OFR2 run on LaAuZn₂Al [#44] (remark: doubtful: it includes the strain energy of another functional's geometry) finished: ΔH_f = -0.6 eV atom⁻¹